compound, space group, functional, result
tetragonal Ca2RuIr3Ga4, #115, r2SCAN meta-GGA, ρ × λ (worst axis) 55.8 ×10⁻¹⁶ Ω m²
YMgNi4Sn2, R-3m, r2SCAN meta-GGA, ρ × λ (worst axis) 14.4 ×10⁻¹⁶ Ω m²
orthorhombic BaAg2SbTe4, #23, r2SCAN+rVV10, ρ × λ (worst axis) 51.6 ×10⁻¹⁶ Ω m²
trigonal Ba3Mg2, #164, r2SCAN meta-GGA, ρ × λ (worst axis) 29.5 ×10⁻¹⁶ Ω m²; transport spin polarisation 19 %